DD-PBE0 on HSE06 geometries gives a vacancy of Si next to interstitial H in diamond cubic Si (Fd-3m) (charge 0, spin 1/2, about Cs symmetry, nucleus: Si with 4 Si at 2.36 Å, 5.9 Å from the atom with the most spin, mean of 2 alike) (remark: the isotropic part lacks core polarization) an isotropic hyperfine constant a(²⁹Si) of -12.2 MHz and a ²⁹Si dipolar hyperfine coupling T (A∥ = a_iso + 2T) of -2.05 MHz.